r2SCAN predicts that TiNi3 (space group #166) has a formation energy per atom of -0.46 eV atom⁻¹. Experimentally, TiNi3 (P63/mmc) has a formation enthalpy of -0.35964 eV/atom (298 K).

r2SCAN+U+rVV10 gives Cs2NaMoCl6 (space group R3) a calculated Eg^dir of 3.47 eV.

r2SCAN gives SiO2 (space group I4/m) a K0 of 195 GPa. Experimentally, SiO2 (amorphous, vitreous silica) has a bulk modulus of 37.4 GPa (298 K).

r2SCAN gives SrEu2Cl6 (space group P-3) a crystallographic density Dx of 4.31 g/cc, an E_compound − E_competing phases of 24 meV atom⁻¹ and a cohesive energy of 4.31 eV atom⁻¹.

HSE06 gives Tl2O2(CO3) (space group #42) a calculated Eg^dir of 1.09 eV.

PBEsol gives Y2NiGe2 (space group #71) a crystallographic density Dx of 6.57 g/cc and an electronic DOS g(EF) of 0.92 per eV per atom.

G₀W₀@r2SCAN, before the exciton predicts that scheelite-type RbReO4 has a calculated Eg (G0W0, no excitonic correction) of 7.43 eV.

rev-vdW-DF2 predicts that YSbSi2Se6 (space group #146) has a crystallographic density Dx of 4.63 g/cc.